zero-bias junction of w-Al₀.₆₇Sc₀.₃₃N(0001) with Hf-terminated HfN(111) on both sides, single-domain film 8 cation planes thick, atomically sharp contacts, less abundant cation ordered in zigzag chains, rock-salt HfN strained to match the film, interface at the head of the polarization vector | r²SCAN+rVV10 (remark: not checked against measurements) | density of atomic contacts across the interface between film-side N and electrode-side Hf: 10.9 per nm² | minimum N(film)–Hf(electrode) interatomic distance d_min: 2.74 Å | avg. contact length, film N to electrode Hf: 2.78 Å | density of atomic contacts across the interface between film-side Al and electrode-side Hf: 21.7 per nm² | minimum Al(film)–Hf(electrode) interatomic distance d_min: 2.91 Å | avg. contact length, film Al to electrode Hf: 2.92 Å
a shorted capacitor of wurtzite GaN (0001) between Hf(0001) electrodes, 8 cation planes thick, hcp Hf strained to fit the film, single domain, at the interface that the polarization points away from | r²SCAN+rVV10 (remark: not checked against measurements; an interface reacted) | density of atomic contacts across the interface between film-side N and electrode-side Hf: 68.5 per nm² | minimum N(film)–Hf(electrode) interatomic distance d_min: 2.22 Å | avg. contact length, film N to electrode Hf: 2.24 Å | density of atomic contacts across the interface between film-side Ga and electrode-side Hf: 34.2 per nm² | minimum Ga(film)–Hf(electrode) interatomic distance d_min: 2.80 Å | avg. contact length, film Ga to electrode Hf: 2.81 Å